First-principles data

ditantalum nitride (Ta$_{2}$N) in P$\bar{3}$m1 | r2SCAN+SOC (remark: not checked against measurements) | square of the intraband plasma energy along the a axis 29.5 eV² | ħ²ω_p² (Drude, E ∥ c) 51.2 eV²
aqueous [Ru(C3H2O4)(H2O)4]⁺, octahedral, doublet, ligand bound by 2 carboxyl O; ligand, in any protonation state: malonate | ωB97M-V/SMD//B3LYP-D4 with 12 explicit outer waters | summed IAO partial charge of the outer waters 0.52 e
B3-type GaN with cation-site occupancies of 12.5% Zn and 12.5% Si, stress-free, one quasi-random Ga36Zn6Si6N48 cell | r2SCAN+rVV10 (remark: not checked against measurements) | a 4.456 Å
aqueous reaction H3PO4 + H10N6OSi4 (SMILES O[Si]12N[SiH]3N[SiH](N[SiH](N3)N1)N2) → H13N6O5PSi4 (SMILES N[SiH]1N[SiH]2N[SiH](N1)N[Si](O)(OP(=O)(O)O)N2), undissociated molecules at 1 mol/L in pure water, no explicit solvent | PBE0-D3(BJ)/SMD//B3LYP-D4 (remark: checked against only a few measurements) | ΔG$_{rxn}$ at 25 °C -139.3 kJ mol⁻¹